DFT results

NaLiSc2S4 [P4/mmm, #123]
functional: DFT (PBE)
formation enthalpy: -1.61 eV/atom

In2ClI [Amm2], +3.6% biaxial strain in the (001) plane
functional: rVV10
atomic volume: 36.2 Å3/atom

VO2, sheet, on the lattice of NbO2
functional: DFT (PBEsol)
average DOS within approximately ±0.2 eV of the Fermi level: 0.483 states/eV per atom
spin polarisation near the Fermi level: -52.96 %
maximum spin magnetic moment on a single atom: 0.585 μB

Al5PAs4 [Cm, #8]
functional: GFN1-xTB (tight binding)
lowest optical-branch frequency at the BZ center (negative for an imaginary mode): 58.84 cm^-1

AgInI2, nanosheet, uniaxial strain of +0.8% parallel to the shortest primitive vector
functional: DFT (PBE)
E_vac − E_CBM: 3.45 eV

Pt2Bi3P [P21]
functional: DFT (PBE)
remark: doubtful: it includes the strain energy of another functional's geometry
formation enthalpy: -0.21 eV/atom

ZrAl2Sn [Pmm2, #25], uniaxial [100] strain of +2%
functional: DFT (PBEsol)
remark: doubtful
Fermi-surface average of v_F: 4.802 10⁵ m/s

Al3PAs2 [I-4m2, #119], lattice parameters set to Ga3PAs2 values
functional: DFT (PBE)
C13: 51.23 GPa
C33: 108.5 GPa
C44: 53.75 GPa
ν_H: 0.251
longitudinal acoustic velocity (polycrystalline average): 6.306 km s⁻¹
transverse acoustic velocity v_T in polycrystalline form: 3.634 km s⁻¹

Mg2NiZn7O10 [Cm]
functional: PBE+U
maximum spin magnetic moment on a single atom: 1.810 μB

AgCuCoSn [F-43m, #216], under 2.5 GPa
functional: WC
remark: doubtful
maximum spin magnetic moment on a single atom: 0.427 μB

GeSi5 [P3m1]
functional: DFT (PBEsol)
C33: 186.7 GPa
C44: 54.59 GPa
ν_H: 0.225
empirically predicted hardness H_V: 9.123 GPa
longitudinal acoustic velocity (polycrystalline average): 7.685 km s⁻¹
transverse acoustic velocity v_T in polycrystalline form: 4.577 km s⁻¹

AgCuO [Cmme], at 10 GPa
functional: PET-OMAD-S (machine-learned potential)
remark: without LO-TO splitting
ω_max(Γ): 648 cm^-1

PbHgSSe [R3m, #160]
functional: WC
calculated lowest direct bandgap: 0.749 eV

ScNbPt2 [Amm2, #38]
functional: DFT (PBEsol)
formation enthalpy: -0.85 eV/atom

CaCuF4 [I4/mcm, #140], lattice parameters set to CaFeF4 values
functional: DFT (PBE)
maximum spin magnetic moment on a single atom: 0.792 μB

Zn5S4Se [R3m, #160], uniaxial [11-20] strain of -0.75%
functional: PBE+D3(BJ)
electron band mass: 0.16 mₑ